Calculations on a neutral Zn vacancy in CdZnS2 [P-4m2] with r2SCAN+rVV10 yield a change of the net moment by a vacancy of 0.00 μB.